Computed values

Within PBEsol, a (001)-cut slab of Al$_{3}$Ru$_{2}$ (around 7 angstroms thick, outermost aluminum swapped out for cobalt) is found to have a work function of 4.50 eV.
Within PBE, nitrogen-site sulfur (SN) (next to 1 Al and 5 Sc) in ordered Sc$_{0.75}$Al$_{0.25}$N (Cmmm) (1/16 substitution) (remark: doubtful: it includes the strain energy of another functional's geometry) is found to have a substitution energy of 1.69 eV.